Calculations on ZnBeP2Se6 (R3) with r²SCAN+rVV10 yield a splitting between the top two valence bands at the VBM of 0.58 eV, a minimum interband spacing to the next-higher band over near-edge electron states of 0.66 eV, a minimum splitting between the top two valence bands near the VBM of 0.32 eV and a mean in-plane effective mass of holes m_h* of 0.59 m₀.

With r²SCAN+rVV10, we obtain for KMgBi (P4/nmm) a splitting between the top two valence bands at the VBM of 0.00 eV, a minimum interband spacing to the next-higher band over near-edge electron states of 0.55 eV, a minimum splitting between the top two valence bands near the VBM of 0.00 eV, a mean effective mass m* of the heavier charge carrier of 0.53 m₀ and an e–h directional contrast of 8.4.

Calculations on Li4Mn2CuAs3 (P6_3/mmc) with r2SCAN yield a splitting between the top two valence bands at the VBM of 0.00 eV, a minimum interband spacing to the next-higher band over near-edge electron states of 0.00 eV, a minimum splitting between the top two valence bands near the VBM of 0.00 eV, a magnitude of the exchange splitting of the conduction band edge of 0.00 eV and an abs(E_v↑ − E_v↓) of 0.00 eV.

With r2SCAN, we obtain for Al2CO (Pmc2_1) a splitting between the top two valence bands at the VBM of 0.62 eV, a minimum same-k energy spacing from the lowest conduction band to the next near the conduction band minimum of 0.46 eV and a minimum splitting between the top two valence bands near the VBM of 0.29 eV.

With r2SCAN, we obtain for ZrI2 (Pmn21) a splitting between the top two valence bands at the VBM of 0.45 eV, a minimum interband spacing to the next-higher band over near-edge electron states of 0.00 eV, a minimum splitting between the top two valence bands near the VBM of 0.20 eV, an average effective mass of the heavier carrier (r2SCAN) of 1.02 m₀ and an electron–hole directional contrast (r2SCAN) of 12.3.

Calculations on KCrSnS4 (Pm) with r²SCAN+rVV10 yield a splitting between the top two valence bands at the VBM of 0.18 eV, a minimum interband spacing to the next-higher band over near-edge electron states of 0.95 eV and a minimum splitting between the top two valence bands near the VBM of 0.06 eV.

Calculations on Ga3BO6 (Pnma) with r2SCAN yield a splitting between the top two valence bands at the VBM of 0.00 eV, a minimum interband spacing to the next-higher band over near-edge electron states of 1.96 eV, a minimum splitting between the top two valence bands near the VBM of 0.00 eV, a magnitude of the exchange splitting of the conduction band edge of 0.00 eV and an abs(E_v↑ − E_v↓) of 0.00 eV.

Calculations on In3P2SBr (Pmn2_1) with r²SCAN+rVV10 yield a splitting between the top two valence bands at the VBM of 0.19 eV, a minimum interband spacing to the next-higher band over near-edge electron states of 0.75 eV, a minimum splitting between the top two valence bands near the VBM of 0.10 eV and an avg. intralayer electron eff. mass of 0.16 m₀.

Calculations on Li4Bi2O5 (Cmcm) with r2SCAN yield a splitting between the top two valence bands at the VBM of 0.15 eV, a minimum interband spacing to the next-higher band over near-edge electron states of 0.00 eV, a minimum splitting between the top two valence bands near the VBM of 0.06 eV, a magnitude of the exchange splitting of the conduction band edge of 0.00 eV and an abs(E_v↑ − E_v↓) of 0.00 eV.

Calculations on Zr2N2ICl (Pmm2) with r²SCAN+rVV10 yield a splitting between the top two valence bands at the VBM of 0.35 eV, a minimum interband spacing to the next-higher band over near-edge electron states of 1.28 eV, a minimum splitting between the top two valence bands near the VBM of 0.29 eV and a mean in-plane effective mass of holes m_h* of 0.37 m₀.

With r²SCAN+rVV10, we obtain for RbAuI3 (C2/m) a splitting between the top two valence bands at the VBM of 0.44 eV, a minimum interband spacing to the next-higher band over near-edge electron states of 2.41 eV, a minimum splitting between the top two valence bands near the VBM of 0.26 eV and a larger of the electron and hole density-of-states effective masses of 1.10 m₀.

With r2SCAN, we obtain for NaMn2SbS (P4mm) a splitting between the top two valence bands at the VBM of 0.00 eV, a minimum interband spacing to the next-higher band over near-edge electron states of 0.00 eV and a minimum splitting between the top two valence bands near the VBM of 0.00 eV.

With r²SCAN+rVV10, we obtain for CrSeCl (Pmmn) a splitting between the top two valence bands at the VBM of 0.32 eV, a minimum interband spacing to the next-higher band over near-edge electron states of 0.00 eV and a minimum splitting between the top two valence bands near the VBM of 0.25 eV.

With r²SCAN+rVV10, we obtain for KCaIBr2 (Cmcm) a splitting between the top two valence bands at the VBM of 0.16 eV, a minimum interband spacing to the next-higher band over near-edge electron states of 0.06 eV, a minimum splitting between the top two valence bands near the VBM of 0.00 eV, a magnitude of the exchange splitting of the conduction band edge of 0.00 eV, an abs(E_v↑ − E_v↓) of 0.00 eV and a mean effective mass m* of the heavier charge carrier of 1.23 m₀.

With r2SCAN, we obtain for GaBO2Te (C2) a splitting between the top two valence bands at the VBM of 0.08 eV, a minimum interband spacing to the next-higher band over near-edge electron states of 0.24 eV, a minimum splitting between the top two valence bands near the VBM of 0.01 eV, a magnitude of the exchange splitting of the conduction band edge of 0.00 eV and an abs(E_v↑ − E_v↓) of 0.00 eV.

Calculations on Ca4GeS5 (I4/mmm) with a calculation of effective masses (r²SCAN on HSE06's structure, without spin-orbit coupling) yield a splitting between the top two valence bands at the VBM of 1.80 eV, a minimum interband spacing to the next-higher band over near-edge electron states of 0.42 eV, a minimum splitting between the top two valence bands near the VBM of 1.71 eV and an average effective mass of the heavier carrier (r2SCAN) of 0.24 m₀.